DFT results

Within r2SCAN, an extra Ir atom in organosilicate glass (SiCOH) with one methyl group to three Si (charge 0, mean over cells) (remark: the glass is a bond-switching model) is found to have a Bader charge of Ir at the highest-energy point of the migration path of 0.04 e, a total magnetisation at the diffusion saddle point of 1 Bohr magnetons, an Ir nearest-neighbor distance at the top of the migration barrier of 1.81 Å and a glass strain energy at the top of the migration barrier of 5.08 eV.